1. monoclinic ZrO$_{2}$, O$_\text{i}$–H$_\text{i}$, charge +1, on the O site with 3 Zr at 2.05 to 2.16 Å, atom: Zr with 8 O at 2.08 to 2.29 Å, 2.2 Å from the defect: r2SCAN ΔSCF (remark: such values missed their lab check, which had only other elements) E$_{B}$(Zr 3d) − E$_{B}$(Zr 3d, perfect crystal) 0.39 eV, Zr 3d initial-state CLS vs. defect-free bulk 0.42 eV, final-state contribution to the Zr 3d core-level shift relative to the perfect crystal -0.03 eV
2. HfZrO$_{4}$ [Pc, #7], H$_\text{i}$–v$_\text{O}$, polar orthorhombic phase, Hf and Zr in alternate (001) planes, charge +1, on the O site with 2 Hf at 2.04 to 2.14 Å and 1 Zr at 2.17 Å, atom: Zr with 6 O at 2.03 to 2.23 Å and 1 H at 2.26 Å, 2.3 Å from the defect: HSE06 ΔSCF on r2SCAN geometries (remark: such values missed their lab check, which had only other elements; the H fills the vacancy) E$_{B}$(Zr 3d) − E$_{B}$(Zr 3d, perfect crystal) 0.15 eV
3. orthorhombic Hf$_{0.5}$Zr$_{0.5}$O$_{2}$(100)/amorphous SiO$_{2}$ stack, Zr atom (bonded to 1 H at 1.97 Å and 7 O at 2.03 to 2.38 Å; bonded to the added H; 1.0 Å into the orthorhombic Hf0.5Zr0.5O2 from the interface) at interstitial H (charge -1; 1.1 Å into the orthorhombic Hf0.5Zr0.5O2 from the interface) in a stack: PBEsol ΔSCF on HSE06 geometries (remark: atoms' shifts narrowly missed their lab check; one small model of the interface; the alloy is an ordered stand-in) core-level Zr 3d binding-energy shift (relative to the mean line inside the orthorhombic Hf0.5Zr0.5O2 without the defect) -0.61 eV, initial-state part of the Zr 3d shift (relative to the mean line inside the orthorhombic Hf0.5Zr0.5O2 without the defect) -0.61 eV, final-state term of ΔE$_{B}$(Zr 3d) relative to the mean E$_{B}$ inside defect-free orthorhombic Hf$_{0.5}$Zr$_{0.5}$O$_{2}$ 0.00 eV